Simulation summary

cubic Cu$_{3}$N [Pm-3m], Sc replacing Cu, 1 of 24 replaced | r2SCAN+D3(BJ) (remark: doubtful: the moment doesn't fit the electron count, so bands are partly filled on this k-mesh) | cell spin magnetic moment 0.601 μ_B | maximum site-projected spin moment 0.086 μ_B
rock-salt PbSe [Fm-3m], neutral Se vacancy, 32-atom cell | r²SCAN | cell spin magnetic moment 0.000 μ_B | maximum site-projected spin moment 0.000 μ_B
Ba2CuF6 [Cmce], neutral Cu vacancy, 36-atom cell | optPBE-vdW | cell spin magnetic moment 2.999 μ_B | maximum site-projected spin moment 0.911 μ_B
PrC3O6H3 [R3m, rhombohedral], N_{O} (3-fold site), substitution level 1/12 | EV93 | cell spin magnetic moment 3 μ_B | maximum site-projected spin moment 1.636 μ_B
orthorhombic Zn$_{3}$V$_{2}$O$_{8}$ [Cmce], Te replacing Zn (site 1 of 2), 1 of 6 replaced | r²SCAN | cell spin magnetic moment 2 μ_B | maximum site-projected spin moment 0.765 μ_B
BaMgAg2V2O8 [P-3], Zr substituting for V, 25% Zr | SOGGA | cell spin magnetic moment 1 μ_B | maximum site-projected spin moment 0.283 μ_B
triclinic CsAg$_{3}$Br$_{6}$ [P1], neutral Ag-site vacancy (6-fold site), supercell size: 30 atoms | r²SCAN (remark: doubtful: the moment doesn't fit the electron count, so bands are partly filled on this k-mesh) | cell spin magnetic moment 0.851 μ_B | maximum site-projected spin moment 0.120 μ_B
monoclinic Bi$_{2}$Sb$_{2}$SeTe$_{5}$ [C2/m], Mn replacing Bi, 1 of 6 replaced | r2SCAN+rVV10 (remark: doubtful: the moment doesn't fit the electron count, so bands are partly filled on this k-mesh) | cell spin magnetic moment 4.222 μ_B | maximum site-projected spin moment 4.345 μ_B
rhombohedral FrRb$_{2}$Ag$_{3}$As$_{2}$ [R-3m], Si replacing As, 1 of 8 replaced | mBEEF | cell spin magnetic moment 1 μ_B | maximum site-projected spin moment 0.164 μ_B
orthorhombic Cu$_{2}$CdSiS$_{4}$ [Pmn2$_{1}$], Na replacing Cd, 1 of 4 replaced | HSE (remark: doubtful) | cell spin magnetic moment 0.000 μ_B | maximum site-projected spin moment 0.000 μ_B
orthorhombic Y$_{2}$S$_{2}$Se [Immm], As replacing S, 1 of 14 replaced | r²SCAN | cell spin magnetic moment 1 μ_B | maximum site-projected spin moment 0.504 μ_B
Rb2NaRuF6 [Fm-3m], neutral F vacancy, 30-atom cell | HSE | cell spin magnetic moment 4 μ_B | maximum site-projected spin moment 1.549 μ_B
beta-V2O5 [P21/m], Pb substituting for V (4-fold site), 1 in 8 | vdW-DF2 | cell spin magnetic moment 1 μ_B | maximum site-projected spin moment 0.659 μ_B
rhombohedral TiP$_{2}$S$_{6}$ [R3], neutral Li interstitial defect, supercell size: 36 atoms | rVV10 | cell spin magnetic moment 1 μ_B | maximum site-projected spin moment 0.249 μ_B
monoclinic Rb$_{3}$FeO$_{3}$ [C2/m], Ni replacing Fe, 1 of 4 replaced | vdW-DF-cx | cell spin magnetic moment 2 μ_B | maximum site-projected spin moment 3.624 μ_B
MgCrGaS4 [Imma], neutral Mg vacancy, 28-atom cell | r²SCAN | cell spin magnetic moment 10 μ_B | maximum site-projected spin moment 2.763 μ_B